Computed values

[B3LYP-D4/C-PCM with no outer waters] uncharged aqueous species [Co(HO₂)(H₂O₂)(O₂)(H₂O)₃], octahedral, quintet, ligand bound by 2 O and 1 OH, protonated at O ×2 and coordinated O; ligand, in any protonation state: peroxide (remark: a ligand is largely a radical, so the oxidation state is only formal): harmonic frequency of the highest-energy normal mode = 3827 1/cm
[scalar-relativistic Hartree-Fock] isolated neutral Ru–Re atom pair, zero of energy at infinitely separated atoms, lowest electronic state obtained (remark: not checked against measurements): pair potential V(r) at r = 0.35 Å = 10954.2 eV, pair potential V(r) at r = 0.4 Å = 7498.5 eV, pair potential V(r) at r = 0.45 Å = 5206.6 eV, pair potential V(r) at r = 0.5 Å = 3670.2 eV, pair potential V(r) at r = 0.6 Å = 1967.9 eV, pair potential V(r) at r = 0.7 Å = 1126.6 eV
[HSE06] cubic yttria, Tiᵢ center (remark: a lower state may be missing; less sure for a partly filled d or f shell; the host's gap may be too narrow; this method missed its lab check): transition level (4+/3+) above Ev = 2.50 eV, transition level (4+/3+) below Ec = 3.16 eV, triple donor level (3+/2+) above Ev = 3.01 eV, triple donor level (3+/2+) below Ec = 2.65 eV, double donor level (2+/+) above Ev = 4.17 eV, double donor level (2+/+) below Ec = 1.49 eV
[r2SCAN ΔSCF on r2SCAN+rVV10 geometries] bare Pt(111), surface Pt atom (bonded to 9 Pt, and to Ru of the adsorbate; 0.1 Å above the adsorbate-free surface's top heavy atom) beside the adsorbed product of the step RuO4 → RuO3* + O*, coverage 0.94 per nm² (remark: its lab check passed, but had no case like this; the program warned about the relaxation's electronic state; the product may have lower forms): Fermi-referenced Pt 4f7/2 XPS binding energy calibrated to a single measured peak = 71.18 eV, Pt 4f7/2 chemical shift referenced to the substrate's own Pt 4f7/2 line = 0.12 eV, Pt 4f7/2 core-level shift excluding final-state screening, relative to the same line of the substrate = -0.06 eV, final-state contribution to the Pt 4f7/2 core-level shift relative to the substrate peak = 0.18 eV